Calculated properties

AgSbF6 (space group R-3) by r2SCAN → theoretical min. direct gap 2.33 eV, theoretical band gap including spin-orbit coupling 2.24 eV
BaSrPdO4 (space group I4mm) by HSE06 → theoretical min. direct gap 0.19 eV, theoretical band gap including spin-orbit coupling 0.18 eV, theoretical minimum direct band gap with spin-orbit coupling 0.29 eV
CrZrTaO6 (space group P42nm) by HSE06 → theoretical min. direct gap 4.20 eV, theoretical band gap including spin-orbit coupling 4.04 eV
Gd[B(OH)₄](SO₄)·2H₂O (space group P2₁/m) by HSE06 → theoretical min. direct gap 7.57 eV